thermal ALD Ir on Ir(111) (precursor Ir(EtCp)(CO)2, reactant gas O₃), doses: 10 Pa for 2 s then 100 Pa for 10 s, with 5 s purges; a mean-field microkinetic model on rev-vdW-DF2 (worse than guessing on published processes) (remark: this model missed its lab check; the precursor already loosens a ligand as it lands; the model has no sink for the precursor's carbon, so any that stays limits growth; saturation is unsure, as dense layers rebuild the surface; no growth of Ir, with solid IrO2 favoured; that may be false, as this functional puts deposition too far uphill); net Ir gain per ALD cycle at a substrate temperature of 100 °C 0.00 atoms/nm²; net Ir gain per ALD cycle at a substrate temperature of 200 °C 0.082 atoms/nm²